Compound  Symmetry  Case  Method  Remark  Result
TiSi (titanium monosilicide)  #62  free-standing 2.93 nm thick (100) film, atomic layers: 36, termination: Ti on Si (both surfaces), as-cut outer layer spacing: 0.86 Å, temperature: 300 K, current direction: [010], projection: atomic spheres  r2SCAN  -  share of the ballistic conductance (layer 7 from the top, Si) 0.3 %; share of the ballistic conductance (layer 8 from the top, Ti) 4.9 %; share of the ballistic conductance (layer 9 from the top, Ti) 4.9 %; share of the ballistic conductance (layer 10 from the top, Si) 0.3 %; share of the ballistic conductance (layer 11 from the top, Si) 0.3 %; share of the ballistic conductance (layer 12 from the top, Ti) 4.5 %
CuAl$_2$ (copper dialuminide)  #140  free-standing 3.11 nm thick (110) film, 29-layer slab, Al-terminated on both sides, outermost Al–Al interlayer spacing 1.35 Å before relaxation, ordered H adlayer on the top surface at 4.9 atoms/nm², transport along [001] at 300 K, projected onto atomic spheres  r2SCAN  -  share of the ballistic conductance (layer 24 from the top, Al) 1.7 %; share of the ballistic conductance (layer 25 from the top, Al) 3.2 %; share of the ballistic conductance (layer 26 from the top, Al) 1.4 %; share of the ballistic conductance (layer 27 from the top, Cu) 8.0 %; share of the ballistic conductance (layer 28 from the top, Al) 1.5 %; share of the ballistic conductance (layer 29 from the top, Al) 3.3 %
Mo$_3$Si (trimolybdenum silicide)  #223  free-standing 0.92 nm thick (100) film, 7 atomic layers thick, two Mo/Si-terminated surfaces, T = 300 K, current parallel to the more resistive in-plane <100> axis, atomic-sphere projection  r2SCAN  -  share of the ballistic conductance (layer 1 from the top, Mo/Si) 17.8 %; share of the ballistic conductance (layer 2 from the top, Mo) 8.8 %; share of the ballistic conductance (layer 3 from the top, Mo/Si) 10.9 %; share of the ballistic conductance (layer 4 from the top, Mo) 7.3 %; share of the ballistic conductance (layer 5 from the top, Mo/Si) 19.4 %; share of the ballistic conductance (layer 6 from the top, Mo) 13.4 %
Ni2Al3  P-3m1  free-standing 1.8 nm thick (10-10) film, 16 atomic layers, both faces Al-terminated, 300 K, current along [1-210], by projection on atomic spheres  r2SCAN  -  share of the ballistic conductance (layer 7 from the top, Al) 1.0 %; share of the ballistic conductance (layer 8 from the top, Al/Ni) 9.9 %
RuSi  Pm-3m  free-standing 3.06 nm thick (100) film, 21 atomic layers, both faces Si-terminated, 300 K, current along [010], by projection on atomic spheres  r2SCAN  -  share of the ballistic conductance (layer 1 from the top, Si) 8.3 %; share of the ballistic conductance (layer 2 from the top, Ru) 13.5 %; share of the ballistic conductance (layer 3 from the top, Si) 1.6 %; share of the ballistic conductance (layer 4 from the top, Ru) 6.9 %; share of the ballistic conductance (layer 5 from the top, Si) 2.0 %; share of the ballistic conductance (layer 6 from the top, Ru) 4.5 %
CoSi (cobalt monosilicide)  #198  free-standing 0.62 nm thick (110) film, 12 atomic layers, Si-terminated on both faces and cut 0.58 Å above the next Co/Si layer, ordered H adlayer of 3.7 atoms/nm² on the top face, 300 K, current along [001], projected onto atomic spheres  r2SCAN  magnetic here, unlike the bulk, perhaps spuriously; functionals differ widely on its moments  share of the ballistic conductance (layer 12 from the top, Si) 3.4 %
Ta$_2$N (ditantalum nitride)  #164  free-standing 1.78 nm thick (10-10) film, 20-layer slab, Ta-terminated on both sides, outermost Ta–Ta interlayer spacing 0.89 Å before relaxation, transport along [1$\bar{2}$10] at 300 K, projected onto atomic spheres  r2SCAN  magnetic here, unlike the bulk, perhaps spuriously; functionals differ widely on its moments  share of the ballistic conductance (layer 1 from the top, Ta) 10.6 %; share of the ballistic conductance (layer 2 from the top, Ta) 7.2 %; share of the ballistic conductance (layer 3 from the top, N) 0.8 %; share of the ballistic conductance (layer 4 from the top, Ta) 5.4 %; share of the ballistic conductance (layer 5 from the top, Ta) 5.3 %; share of the ballistic conductance (layer 6 from the top, N) 0.8 %